First-principles data

According to ωB97M-V/SMD//B3LYP-D4 with no outer waters, aqueous [PbCl(H2O)3]⁺ (distorted seesaw, singlet) has an IAO charge on Pb of 1.26 e, a chlorine ligand partial charge from intrinsic atomic orbital analysis of -0.62 e, an average net charge per water ligand from IAO population analysis of 0.12 e and a maximum hydrogen IAO charge of 0.431 e. At the ωB97M-V/SMD//B3LYP-D4 with no outer waters level, [Pb(NH₂OH)₂(H₂O)₃]²⁺ dissolved in water (roughly square pyramidal, singlet, ligand bound by 1 O on N and 1 amine N, protonated at O on N and amine N; ligand, in any protonation state: hydroxylamine) shows an IAO charge on Pb of 1.30 e, a mean IAO partial charge per coordinated NH₂OH of 0.18 e, an average net charge per water ligand from IAO population analysis of 0.12 e and a maximum hydrogen IAO charge of 0.428 e.